| Formula | Symmetry | Case | Theory | Result |
|---|---|---|---|---|
| NbMo<sub>2</sub>Mn<sub>6</sub>Si<sub>3</sub> | C2/m | - | HSE06 hybrid DFT | formation energy 0.52 eV per atom |
| Ti<sub>4</sub>VGe<sub>3</sub> | I4/mcm | -2.4% axial strain in the [110] direction | DFT (PBEsol) | average DOS within approximately ±0.4 eV of the Fermi level 0.864 states/eV per atom; ΔE vs. the undeformed cell 8.381 meV per atom; uniaxial normal stress (compression negative) -7.358 GPa |